DFT results

Sc₂Pd₂Ge (space group C2/c, #15), point defect Cu_{Pd}, 1 of 12 replaced
functional: r2SCAN+SOC
density of states within about 0.4 eV of the Fermi level: 0.497 states/eV per atom

RbCo₃O₆(0 1 0) surface (space group C2/m, #12), 16.8 Å thick film
functional: GGA-PBEsol
density of states within about 0.2 eV of the Fermi level: 0.565 states/eV per atom
spin polarisation near the Fermi level: -81.91 %
largest spin moment on one atom: 1.793 μB

ordered Cd₀.₈Zn₀.₂Se₀.₁S₀.₇Te₀.₂ (space group C2, #5)
functional: GLLB-SC
mean electron effective mass: 0.13 m_e

La3AgAl3Ge2 (space group P31m), neutral Al vacancy, 27-atom cell
functional: LDA
density of states within about 0.4 eV of the Fermi level: 0.467 states/eV per atom